We ran r²SCAN+rVV10 on Hf(NO3)4 adsorbed on a full inhibitor layer of (dimethylamino)trimethylsilane (bound by SiMe3(NMe2) → SiC5H14N* + ½ H2; 1.9 per nm²) on bare Ru(0001) (1.57 nm² cell) (remark: not checked against measurements; it binds more strongly between the inhibitors; the adsorbed precursor is ionized, so this holds only at about one per cell) and found that its energy of molecular adsorption, with negative values meaning bound is -0.57 eV.
When the reaction Ru(tmm)(CO)3 → Ru(tmm)(CO)2* + CO (Ru(tmm)(CO)3 = tricarbonyl(trimethylenemethane)ruthenium) at a full inhibitor layer of aniline (bound by aniline → C6H6N* + H*; 1.4 per nm²), less one molecule per cell, on amorphous SiO₂ after drying, with exposed, strained Si and a free OH coverage of 1.4 per nm² (1.45 nm² supercell, gas pressure 10 Pa) is calculated with transition-state theory on rev-vdW-DF2//r²SCAN+rVV10 (remark: not checked against measurements; an unconfirmed saddle; one patch of a glass that a learned potential made; the slab has a lower form; with estimated vibrations), the base-10 logarithm of the per-site net rate in s⁻¹ at 150 °C, assuming no competing reactions is -15.8, the base-10 logarithm of the per-site net rate in s⁻¹ at 250 °C, assuming no competing reactions is -13.0 and the base-10 logarithm of the per-site net rate in s⁻¹ at 350 °C, assuming no competing reactions is -11.1.
When SiHMe3 adsorbed on bare β-Ga2O3(010) (not dissociated, surface concentration 0.73E14 cm-2) is calculated with r²SCAN+rVV10 (remark: the surface is metastable, as it has a lower form; at best metastable, as a reacted form is lower in r2SCAN+rVV10), the adsorbate net charge from Bader analysis is 0.15 e and the vacuum energy level shift on adsorption is -0.93 eV.
We ran PBEsol on HSE06 geometries on a Si vacancy (charge 0; 1.0 Å into the Si from the interface; nearest its centre are O at 1.4 Å, Si at 2.3 Å and Si at 2.4 Å) in a stack of SiO₂/Si(110) interface (remark: atoms' shifts narrowly missed their lab check; one small model of the interface; atoms move off their sites) and found that its initial-state Si 2p core-level shift (CLS) in binding energy due to the defect for a single atom at 3.5 Å from its centre (lower in value of 2 inequivalent sites there) is 0.25 eV, its defect-induced initial-state Si 2p binding-energy shift for one atom 3.5 Å from the defect center (higher-valued of 2 site types at that distance) is 0.45 eV, its defect-induced initial-state ΔEB(O 1s) for one atom at a distance of 3.5 Å from the defect center is 0.24 eV, its initial-state Si 2p core-level shift (CLS) in binding energy due to the defect for a single atom at 3.7 Å from its centre (lower in value of 2 inequivalent sites there) is 0.16 eV, its defect-induced initial-state Si 2p binding-energy shift for one atom 3.7 Å from the defect center (higher-valued of 2 site types at that distance) is 0.22 eV and its defect-induced initial-state ΔEB(O 1s) for one atom at a distance of 3.7 Å from the defect center is 0.22 eV.
When the reaction [C4H9S]* + Hf(NMe2)4 → NMe2* + [C4H9S]Hf(NMe2)3 (Hf(NMe2)4 = tetrakis(dimethylamido)hafnium) at a full inhibitor layer of butanethiol (bound by BuSH → C4H9S* + ½ H2; 5.6 per nm²) on TiN(100) (clean surface) (1.78 nm² supercell, gas pressure 10 Pa) is calculated with transition-state theory on rev-vdW-DF2//r²SCAN+rVV10 (remark: not checked against measurements; from a constrained structure, not a true saddle; its electronic state is in doubt; the reference layer relaxed to a lower form; with estimated vibrations), the log10 of the forward rate constant from the adsorbed state (s⁻¹) at 250 °C is -60.7.
We ran ωB97M-V//ωB97X-D3(BJ) on gas-phase bond cleavage in TaO₂F⁻ yielding TaO₂ + F⁻ (remark: not checked against measurements) and found that its 0 K dissociation energy is 5.41 eV.
When vanadium (V, which isn't a vacancy) on Hf's site in monoclinic HfO2 (P21/c) (net spin 1 μB at charge 0 and 2 μB at charge -1) is calculated with r2SCAN (remark: such energies were too low in their lab check), the vertical PL energy, conduction band electron captured by the defect at q = 0 is 1.47 eV and the vertical photoionization energy for electron emission from charge state -1 is 3.45 eV.
We ran LAK on r²SCAN geometries on a Zn atom (bonded to 5 O; 3.83 Å from the defect) at interstitial H (charge -1; as a hydroxyl; nearest metals In at 2.5 Å, Zn at 2.7 Å, In at 2.7 Å, In at 2.8 Å and In at 3.1 Å) in amorphous In-Ga-Zn-O (In:Ga:Zn = 3:1:1) (remark: such values missed their lab check; a learned potential made the glass; it may ionize in a larger cell; metals trap two of the electrons, and in HSE06 such forms are almost never as stable as charge +1; includes a lasting rearrangement of the glass) and found that its ⁶⁷Zn quadrupole coupling constant (C_Q) is 29.0 MHz.
We ran PBEsol on r²SCAN+rVV10 geometries on an unsupported 8-cation-layer (101) slab cleaved from ferroelectric o-ZrO₂ (Pca21) (polar c axis, 3 O replaced by NH per 37 Å² cell on each surface, faces labeled by the as-cut polarization) (remark: not checked against measurements; the film left that phase as it relaxed, and what it became depends on the search; sensitive to the arrangement of H) and found that its vacuum level step across the film (positive-polarization side minus negative-polarization side) is 0.00 eV.
We ran PBE0-D3(BJ)//ωB97X-D3(BJ) on electron ionization of gaseous As(CF₃)₃ with neutral loss of As(CF₃)₂ to leave CF₃⁺ and 2 free electrons (remark: not checked against measurements) and found that its thermodynamic threshold (T = 0 K) is 11.55 eV.
When gas-phase dissociative electron capture by [GaCl₃(py)] producing Cl⁻ and neutral [GaCl₂(py)] (py: pyridine) is calculated with PBE0-D3(BJ)//ωB97X-D3(BJ) (remark: not checked against measurements), the thermodynamic threshold (T = 0 K) is 0.91 eV.
When the gas-phase reaction GaMe2(NEt2) → GaMe(NEt2) + Me is calculated with a collision-limit estimate on ωB97M-V//PBE0-D3(BJ) (remark: not checked against measurements), the upper limit of log10 k∞ (k∞ in s⁻¹) at 200 °C is -17.2, the upper limit of log10 k∞ (k∞ in s⁻¹) at 300 °C is -10.9 and the upper limit of log10 k∞ (k∞ in s⁻¹) at 400 °C is -6.5.
When the oxygen self-interstitial in α-aluminum(III) oxide (total magnetic moment 2 μB for q = +2 and 1 μB for q = +1) is calculated with HSE06 (remark: the same atoms are lower as another defect; the spin is unsure; from an extrapolated curve; such values missed their lab check), the E_rel (q = +2, from the q = +1 geometry) is 1.09 eV and the Huang–Rhys factor in charge state +2, starting from the geometry of charge state +1 is 18.
When an O vacancy near the interface of monoclinic-phase HfO₂(001) on an amorphous SiO₂ layer (1.7 Å into monoclinic HfO₂ from interface 2, site bonded to 3 Hf) is calculated with TASK (remark: one site in one model; shallow levels aren't counted), the favored charge state at EF = EV of monoclinic HfO₂ is 2 e and the q_stable (EF at CBM of m-HfO₂) is -2 e.
We ran optB88-vdW//rev-vdW-DF2 on the reaction Rh(Me-amd)(CO)2* + H* → Rh(CO)2* + HMe-amd* on Rh(111) (HMe-amd: N,N'-dimethylacetamidine, Me-amd: N,N'-dimethylacetamidinate) (remark: this method puts whole depositions too far uphill) and found that its ΔE of reaction with adsorbates at infinite separation is -0.01 eV.
When CH3NCH(O)O adsorbed on Cu(111) is calculated with rev-vdW-DF2 (remark: this method missed its lab check; some starts fell apart, so it may be short-lived), the formation energy w.r.t. CH₄(g) + NH₃(g) + H₂O(g) + H₂(g) is 4.04 eV.
When the gas-phase reaction SiMe3Et → SiMe2Et + Me is calculated with PBE0-D3(BJ), the enthalpy of bond dissociation at 298 K is 372.0 kJ/mol and the ΔS(298 K, 1 bar) for the reaction is 170 J/(mol K).
We ran r²SCAN+rVV10//rev-vdW-DF2 on CO₂(ads) on Ir(211) (remark: the same calculation in rev-vdW-DF2 missed its lab check) and found that its adsorption energy E_ads (negative = bound) is -0.79 eV and its E_f [H₂O(g)/CH₄(g)/H₂(g) reference] is 1.53 eV.
We ran r²SCAN-D4//ωB97X-D3(BJ) on the gas-phase dissociative ionization e⁻ + GeH3(tBu) → GeH2(tBu) + H⁺ + 2 e⁻ (remark: not checked against measurements) and found that its thermodynamic threshold (T = 0 K) is 17.07 eV.
When the Cl-loss channel forming Si(SiH₃)Cl₂⁻ in DEA to gaseous Si(SiH₃)Cl₃ is calculated with B2GP-PLYP-D3(BJ)//ωB97X-D3(BJ) (remark: not checked against measurements), the thermodynamic threshold (T = 0 K) is 2.16 eV.
When the reaction Hf* + 4 F* + 4 HCl(g) → Hf vacancy + HfCl4(g) + 4 HF(g) at a top Hf atom (originally bonded to 6 F) on HfF₄(100) (surface area of 1.52 nm² per cell) is calculated with rev-vdW-DF2//r²SCAN+rVV10 (remark: r2SCAN+rVV10 missed its lab check on which materials etch), the overall reaction energy per atom removed is 3.53 eV.
When substitutional N at the O site in amorphous In₂O₃ (mean across sites, EF at CBM, reservoirs ½N₂ and ½O₂) is calculated with r2SCAN (remark: a learned potential made the glass; not checked against measurements, and a related check on crystals missed), the formation energy at charge +1 is 4.86 eV and the formation energy at charge -1 is 4.63 eV.
We ran PBE0-D3(BJ)//ωB97X-D3(BJ) on electron-impact cracking of SO₂F₂ gas to SOF₂⁺ + O + 2e⁻ (remark: not checked against measurements) and found that its thermodynamic threshold (T = 0 K) is 16.18 eV.
When gaseous CClI2 (name: chlorodiiodomethyl radical) is calculated with ωB97M-V//ωB97X-D3(BJ), the C 2p weight in the hole orbital created by vertical ionization is 48 %, the I 5p weight in the hole orbital created by vertical ionization is 32 %, the Cl 3p weight in the hole orbital created by vertical ionization is 14 %, the hole-orbital weight outside the occupied free-atom shells (vertical ionization) is 4 % and the hole-orbital RMS radius (vertical ionisation) is 1.9 Å.
When isolated Na atom on defective free-standing ML 1T-SnS₂ (one V_S, upper S sublayer) (where the adatom comes to rest after approaching the upper face) is calculated with r²SCAN+rVV10, the Bader partial charge of sodium is 0.90 e, the local magnetic moment on the Na atom from Hirshfeld partitioning is 0.01 μB, the net spin magnetization is 1 μB and the minimum Na–S distance is 2.80 Å.
When non-polar orthorhombic (Pbcn) HfO2 with Er on 6.25% of the cation sites and compensating vacancies on 1.56% of the O sites (stress-free, one quasi-random Hf30Er2O63 cell) is calculated with r2SCAN (remark: not checked against measurements), the shortest pseudocubic lattice parameter is 4.940 Å, the median of the three pseudocubic lattice parameters is 5.233 Å and the maximum pseudocubic lattice parameter is 5.718 Å.
When interstitial H in amorphous Ga-Zn oxide (Ga:Zn = 2:1) (charge -1, with H bonded to Ga at 1.58 Å, Zn at 2.10 Å, and 2.49 Å from the nearest O) is calculated with r2SCAN (remark: a learned potential made the glass; this method's wavenumbers just missed their lab check), the highest H vibrational frequency in the harmonic approximation is 1805 cm-1 and the Bader net charge on hydrogen is -0.42 e.
When La-doped wurtzite GaN with La on 33.3% of cation sites ((0001) film, +1% epitaxial strain, one Ga₃₂La₁₆N₄₈ SQS supercell) is calculated with LDA (remark: not checked against measurements), the kt^2 is 5.8 %.
We ran r²SCAN with HSE06 band edges on yttrium on a lattice site in cubic diamond (carbon) (remark: a charge may not be stable; this method missed its lab check) and found that its most positive thermodynamically stable charge state is 2 e.
When an O atom (bonded to 1 Ga and 3 Zn; 2.77 Å from the defect) at interstitial H (charge -1; as a hydroxyl; nearest metals Zn at 2.4 Å, Zn at 2.4 Å, Zn at 2.4 Å, Zn at 2.9 Å and Zn at 3.0 Å) in amorphous InGaZnO4 is calculated with r2SCAN (remark: such values missed their lab check; a learned potential made the glass; metals trap two of the electrons, and in HSE06 such forms are almost never as stable as charge +1; includes a lasting rearrangement of the glass), the ¹⁷O quadrupole coupling constant (C_Q) is 3.10 MHz and the asymmetry ηQ of the quadrupole coupling tensor is 0.72.
We ran r²SCAN+rVV10 on Mg-doped wurtzite ZnO with Mg on 66.7% of cation sites (biaxially strained (0%) (0001) film, single Mg₃₂Zn₁₆O₄₈ SQS, coherent polarization reversal through the layered hexagonal phase) and found that its half the switched polarization along c is 78.3 μC cm⁻², its mean displacement of the anion sublattice relative to the cation sublattice is 1.142 Å and its path-averaged dynamical charge of the anion is -2.01 e.
When an O atom (of a hydroxyl; neighbours In at 2.09 Å (which has 5 O), Zn at 2.21 Å (5 O), In at 2.24 Å (6 O); H at 1.005 Å; 1.0 Å from the defect) at interstitial H (charge +1; as a hydroxyl; nearest metals In at 2.5 Å, In at 2.7 Å, In at 2.7 Å, Zn at 2.8 Å and Zn at 2.9 Å) in amorphous indium zinc oxide with an atomic In:Zn ratio of 1:1 is calculated with LAK with a full core hole on r²SCAN geometries (remark: such values missed their lab check; a learned potential made the glass; includes a lasting rearrangement of the glass), the chemical shift of the O K absorption edge onset vs. the same atom with the defect absent is 2.10 eV and the shift of the intensity-weighted mean energy of the O K-edge absorption vs. the same atom with the defect absent is 1.03 eV.